Within DD-PBE0 on HSE06 geometries, Hᵢ-Mg_{Al} in theta-aluminium oxide (charge +1, spin 1/2, on the Al site with 6 O at a mean 1.93 Å, about C1 symmetry, nucleus: Al with 6 O at 1.87 to 1.98 Å, 1.98 Å from the atom with the most spin) (remark: HSE06, which gave the structure, may spread the hole too far) is found to have an e²qQ/h of ²⁷Al of 5.44 MHz and a site spin magnetisation (Voronoi-cell integration) of -0.006 electrons.

Mg_{Al}-Mg_{Al} in AlN (aluminium nitride) (charge 0, spin 1, about Cs symmetry, nucleus: Al with 4 N at 1.87 to 1.91 Å, 4.43 Å from the atom with the most spin, mean of 2 alike) was studied in HSE06, where its e²qQ/h of ²⁷Al equals 5.50 MHz, its EFG asymmetry parameter η equals 0.49, its site spin magnetisation (Voronoi-cell integration) equals -0.004 electrons, its PAW-sphere s spin population of the atom equals -0.003 electrons, its spin-up minus spin-down p occupation in the atom's PAW sphere equals -0.004 electrons and its N_d↑ − N_d↓ in the atom's PAW sphere equals 0.003 electrons.